Simulation summary

Calculations on AlMe3 adsorbed on α-cristobalite SiO2(101) with 4.9 Si-CH3 per nm² (adsorbed without dissociation, 0.61/nm²) with HSE06-D3//r2SCAN+rVV10 (remark: not checked against measurements; counts from the monomer, though the vapour can be largely dimers) yield an adsorption energy (negative if bound) of -0.48 eV.